Simulation summary

[r2SCAN with HSE06 band edges] orthorhombic Mg2SnGeN4 (space group Pmn21, orthorhombic), V_{Mg}, in equilibrium with the competing phases the host would decompose into: formation energy with Fermi level at valence band top (charge +4) = 3.66 eV, formation energy with Fermi level at valence band top (charge +3) = 3.80 eV, formation energy with Fermi level at valence band top (charge +2) = 4.20 eV, formation energy with Fermi level at valence band top (charge +1) = 5.32 eV, formation energy with Fermi level at valence band top (charge -1) = 7.01 eV, formation energy with Fermi level at valence band top (charge -2) = 8.96 eV
[r2SCAN with HSE06 band edges] 4H-ZnS, F_{S}, 2b site at fractional coordinates 1/3, 2/3, 0.44, optimal growth conditions for forming this defect: formation energy with Fermi level at valence band top (charge +1) = -0.70 eV, formation energy with Fermi level at valence band top (charge -1) = 4.42 eV
[DD-RSH-CAM] monoclinic YSc3O6 (space group P21/m, monoclinic), H_{i}: transition level above valence band (+1/-1) = 4.40 eV, transition level below conduction band (+1/-1) = 1.02 eV
[r2SCAN with HSE06 band edges] monoclinic Zr3O3N2 (space group Cm, monoclinic), Cl_{O}, at (0.9, 0, 0.55), Wyckoff 2a: zero phonon line (hole capture at charge 0) = 3.33 eV, relaxation energy (hole capture at charge 0) = 0.88 eV, emission peak if radiative (hole capture at charge 0) = 2.45 eV, emission width at 300 K (hole capture at charge 0) = 0.57 eV